| crystal | system | theory | remark | IP [eV] |
|---|---|---|---|---|
| SrPbPI | 2D sheet | GGA-PBE | doubtful | 6.18 |
| InTe | 2D sheet, two monolayers in the same orientation, tellurium above tellurium | HSE06 hybrid DFT | - | 5.56 |
| Bi2Se3 | sheet, two layers, parallel, Se over Se | HSE06 hybrid DFT | - | 6.04 |
| GaS | 2D sheet, bilayer, 180° twist, S above a hollow site | PBE+D3(BJ) | - | 5.97 |
| BiSbTe3 | 2D sheet, bilayer, one layer rotated by 180°, Te over deeper-lying Te | r2SCAN meta-GGA | doubtful | 4.92 |
| HfSe2 | 2D sheet, two monolayers stacked with a 180° twist, selenium above hafnium | revTPSS | doubtful | 5.58 |
| GaSe | 2D sheet | revPBE+D3(BJ) | - | 5.77 |
| ZrSSe | 2D sheet, parallel-stacked bilayer, S on top of Zr | HSEsol | doubtful | 6.33 |